Calculated properties

r²SCAN+rVV10 predicts that a stack of MoS2, MoS2 and WS2 (bottom to top) in AbA BaB CbC stacking (sites lettered from the bottom, anions in capitals, strained to a common lattice) (remark: not checked against measurements) has an areal density of electrons transferred upward from layer 1 to layer 2 of -0.05 ×10¹² cm⁻² and an areal density of electrons transferred upward from layer 2 to layer 3 of -2.61 ×10¹² cm⁻².